Simulation summary

* NiTa2F12 in P-1, sheet, 2 layers: LDA+U highest spin moment of any atom 1.781 μ_B